{"formula": "Zr3AlC2 MAX phase", "case": "aluminum-site zinc, 1 in every 6 substituted", "xc": "SevenNet-0 (machine-learned potential)", "substitution energy [eV]": 0.45}
{"formula": "ScFeIrRh", "sg": "F-43m", "xc": "PET-OMat-S (machine-learned potential)", "modulus of rigidity (Hill average) [GPa]": 64.40, "VRH-averaged elastic modulus E [GPa]": 171.9, "C11 [GPa]": 240.2, "C12 [GPa]": 140.0, "C44 [GPa]": 76.19, "Poisson's ratio (Hill)": 0.335}
{"formula": "V5O12", "sg": "#1", "case": "neutral lithium interstitial, 34-atom simulation cell", "xc": "PBEsol", "remark": "doubtful: the moment doesn't fit the electron count, so bands are partly filled on this k-mesh", "total magnetization of the cell [Bohr magnetons]": 2.778, "maximum local spin moment [Bohr magnetons]": 0.443}
{"formula": "Ni2In3", "sg": "#164", "case": "indium-site ruthenium (11-fold site), 1 in every 18 substituted", "xc": "r2SCAN", "near-Fermi-level density of states (DOS, window half-width ≈ 0.4 eV) [states/eV per atom]": 0.468}
{"formula": "HfSnPtSe6", "case": "tin-site antimony in a sheet, 1 in every 4 substituted", "xc": "r2SCAN", "total magnetization of the cell [Bohr magnetons]": 1, "maximum local spin moment [Bohr magnetons]": 0.109}
{"formula": "ordered SrAu2Sn0.5Ge1.5", "sg": "#115", "xc": "r2SCAN", "a [Å]": 4.530, "unit-cell parameter c [Å]": 10.91, "ρ [g cm⁻³]": 9.643, "mean nearest-neighbour distance [Å]": 2.774, "average distance between Au and its 4 nearest neighbours [Å]": 2.670}
{"formula": "ScTi5Co6", "sg": "#71", "case": "(001) slab, 12.6 Å slab", "xc": "PBEsol", "near-Fermi-level density of states (DOS, window half-width ≈ 0.2 eV) [states/eV per atom]": 0.901, "maximum local spin moment [Bohr magnetons]": 0.000}
{"formula": "Ba2As", "sg": "#62", "case": "neutral barium-site vacancy (9-fold site), 24-atom simulation cell", "xc": "HSE06", "near-Fermi-level density of states (DOS, window half-width ≈ 0.4 eV) [states/eV per atom]": 0.647}
{"formula": "ordered NbMoS3.5Se0.5", "sg": "#156", "case": "neutral sulfur-site vacancy (site 7 of 7), 36-atom host supercell, chemical potentials taken from the elemental phases", "xc": "r2SCAN+D3(BJ)", "ΔEf [eV]": 2.99}
{"formula": "rubidium copper trichloride", "sg": "#140", "xc": "r2SCAN", "near-Fermi-level density of states (DOS, window half-width ≈ 0.2 eV) [states/eV per atom]": 0.190}
{"formula": "TiNb2WC2", "sg": "#6", "case": "carbon-site oxygen (next to 5 Nb and 1 Ti), 1 in every 8 substituted", "xc": "r2SCAN+D3(BJ)", "remark": "doubtful: it includes the strain energy of another functional's geometry", "substitution energy [eV]": -2.79}
{"formula": "HfZrCu6", "sg": "R-3", "case": "(11-20) surface, 11.1 Å film", "xc": "r2SCAN", "near-Fermi-level density of states (DOS, window half-width ≈ 0.2 eV) [states/eV per atom]": 0.452}
{"formula": "ordered Sr1.5Ca0.5Zn", "sg": "#123", "case": "(110) slab, 5.5 Å slab", "xc": "vdW-DF3-opt1", "remark": "doubtful: it includes the strain energy of another functional's geometry", "E_surf [J/m2]": 0.54}
{"formula": "trivanadium tetrasulfide", "sg": "#12", "case": "(110) slab, 9.2 Å slab", "xc": "PBEsol", "remark": "not the ground state", "mean nearest-neighbour distance [Å]": 2.258, "film thickness (nucleus to nucleus) [Å]": 8.576, "shortest interatomic distance [Å]": 2.201}
{"formula": "La2Ni4GeP3", "sg": "#115", "case": "germanium-site antimony, 1 in every 4 substituted", "xc": "r2SCAN", "substitution energy [eV]": 0.83}
{"formula": "ZrTa2Al4", "sg": "I4/mmm", "case": "(101) surface, 4.2 Å film", "xc": "r2SCAN+SOC", "near-Fermi-level density of states (DOS, window half-width ≈ 0.2 eV) [states/eV per atom]": 0.826}
{"formula": "K2CdGeO4", "sg": "#82", "xc": "SevenNet-0 (machine-learned potential)", "remark": "doubtful: it relaxed to a cell whose proportions differ from the given one's by over 8%", "formation energy [eV/atom]": -1.63}
{"formula": "VSn2", "sg": "P6222", "case": "(0001) surface, 4.9 Å film", "xc": "PBEsol", "E_surf [J/m2]": 1.05}
{"formula": "rhombohedral perovskite BiAlO3", "xc": "PBEsol", "power reflection coefficient at 589 nm [%]": 21.46, "index of refraction at 589 nm": 2.726, "Im(ñ) at 589 nm": 0.000, "index of refraction at 193 nm": 1.887, "Im(ñ) at 193 nm": 1.754}
{"formula": "Y3PdZn3Ge2", "sg": "#189", "case": "(10-10) slab, 11.8 Å slab", "xc": "r2SCAN", "E_surf [J/m2]": 1.40}
{"formula": "Mg4ZnGa", "sg": "#123", "case": "(110) slab, 6.9 Å slab", "xc": "PBEsol", "remark": "doubtful", "near-Fermi-level density of states (DOS, window half-width ≈ 0.2 eV) [states/eV per atom]": 0.474}
{"formula": "ScZrP2", "sg": "#123", "xc": "OFR2", "near-Fermi-level density of states (DOS, window half-width ≈ 0.2 eV) [states/eV per atom]": 0.351, "mean Fermi speed [10⁵ m/s]": 7.008}
{"formula": "Sr9LaPd4In2", "sg": "#1", "case": "near configuration", "xc": "PBEsol", "near-Fermi-level density of states (DOS, window half-width ≈ 0.4 eV) [states/eV per atom]": 0.651}
{"formula": "Ta5C2N3", "sg": "#187", "xc": "r2SCAN", "a [Å]": 2.984, "unit-cell parameter c [Å]": 14.38}